Calculated properties

* UB2C (R-3m), N on the C site, 1 in 6: GGA-PBEsol ΔE_sub -1.52 eV
* A15 Nb3Au, Pt on the Nb site, 1 in 24: OFR2 (remark: doubtful: it includes the strain energy of another functional's geometry) ΔE_sub -0.92 eV
* ordered Mg0.125Cd0.875Te (Fmm2), Sb on the Te site (site 1 of 4), 1 in 24: r²SCAN ΔE_sub 1.85 eV
* ordered Cd0.5Hg0.5S0.5Se0.5 (P3m1), P on the S site (next to 4 Cd), 1 in 9: GGA-PBEsol ΔE_sub 2.22 eV
* Co4Ga3Sn (R-3m), Si substituting for Sn, 1 in 4: PET-OMat-S (machine-learned potential) ΔE_sub -1.25 eV
* CaScPt2Ga2 (P-3m1), Nb on the Sc site, 1 in 6: HSE ΔE_sub 1.57 eV
* Hf2Zn (I4/mmm), Ti on the Hf site, 1 in 18: AM05 (remark: doubtful: it includes the strain energy of another functional's geometry) ΔE_sub 0.11 eV
* RbAuZnS2 (C2/m), Br substituting for S, 1 in 12: GGA-PBEsol ΔE_sub 1.26 eV
* HfNbZn2 (P4/mmm), Sc on the Hf site, 1 in 8: PET-OMat-S (machine-learned potential) ΔE_sub -0.04 eV
* Ta2Ru (P-3m1), Os substituting for Ru, 1 in 12: GGA-PBEsol ΔE_sub -0.05 eV
* Rh3Al (I4/mmm), Ge on the Al site, 1 in 8: r²SCAN ΔE_sub 1.06 eV
* 2H-NbS2 (P63/mmc), Ca substituting for Nb, 1 in 8: rev-vdW-DF2 ΔE_sub 1.69 eV
* CsNaTlBi (R3m), Sn on the Bi site, 1 in 8: r²SCAN ΔE_sub 1.06 eV
* ordered In0.4Al0.6P0.2As0.8 (P1), Te on the P site, 1 in 4: GGA-PBEsol ΔE_sub 1.10 eV
* HfPd9Zn2 (P4/mmm), Ag on the Pd site (site 2 of 4), 1 in 36: HSE (remark: doubtful: it includes the strain energy of another functional's geometry) ΔE_sub 0.03 eV
* Ta2CoSi2 (C2/m), Mn on the Co site, 1 in 6: r²SCAN ΔE_sub 0.81 eV
* ordered In0.75Ga0.25P0.5As0.5 (R3m), Se on the P site (site 1 of 4), 1 in 12: PBEsol+D3(BJ) (remark: doubtful: it includes the strain energy of another functional's geometry) ΔE_sub 0.00 eV
* Ta3Pt (Pm-3n), Pd on the Pt site, 1 in 8: r²SCAN+SOC (remark: doubtful: it includes the strain energy of another functional's geometry) ΔE_sub 1.25 eV
* HfCrCo (Amm2), Fe on the Co site (next to 2 Co, 4 Cr and 6 Hf), 1 in 12: LDA (remark: doubtful: it includes the strain energy of another functional's geometry) ΔE_sub -0.01 eV
* wurtzite-stannite copper zinc silicon sulfide, In on the Zn site, 1 in 4: GGA-PBEsol ΔE_sub 1.62 eV
* TiNb2Sn (P4_2/mmc), Ta on the Nb site, 1 in 16: GGA-PBEsol ΔE_sub 0.23 eV
* Ag2Cu (P4/nmm), Pt on the Ag site (13-fold site), 1 in 16: HSE ΔE_sub -0.50 eV
* Ta3B4 (Immm), Ca substituting for Ta (7-fold site), 1 in 15: r²SCAN ΔE_sub 2.76 eV
* chromium antimony trisulfide (Pnma), Br on the S site (next to 2 Cr and 1 Sb), 1 in 24: HSE (remark: doubtful: it includes the strain energy of another functional's geometry) ΔE_sub 0.51 eV
* Mg3IrO6 (R-3), Pt on the Ir site (site 2 of 2), 1 in 4: r²SCAN (remark: not the ground state; doubtful: two programs disagree under PBEsol) ΔE_sub 1.81 eV
* NbW3Se6Te2 (Pm), Mo on the W site (site 1 of 3), 1 in 6: r²SCAN+rVV10 ΔE_sub -0.50 eV
* MgTi4InC2 (P-6m2), Pb on the Mg site, 1 in 4: BEEF-vdW ΔE_sub -1.06 eV
* ZrPt5Sb (P4/mmm), Sc on the Zr site, 1 in 4: GGA-PBEsol ΔE_sub -0.28 eV
* TiTaO4 (Cmm2), Sn substituting for Ti (site 2 of 3), 1 in 6: PET-OMat-S (machine-learned potential) ΔE_sub 4.33 eV
* cubic antiperovskite Ca3GeO, As on the Ge site, 1 in 8: GGA-PBEsol (remark: doubtful) ΔE_sub -0.66 eV
* BiGaO3 (R-3), S on the O site, 1 in 24: LDA (remark: doubtful: it relaxed to a cell whose proportions differ from the given one's by over 8%) ΔE_sub 2.28 eV
* half-Heusler TiNiSb, Pt on the Ni site, 1 in 8: r²SCAN ΔE_sub -0.45 eV